NbWMo2 (space group Immm), (100) surface, 7.9 Å film
functional: optB88-vdW
DOS within ~0.2 eV of E_F: 0.948 states/eV per atom

ordered Pt3Ge1.5Si0.5(010) (space group Amm2), 7.0 Å thick layer
functional: r2SCAN+SOC
DOS within ~0.2 eV of E_F: 0.460 states/eV per atom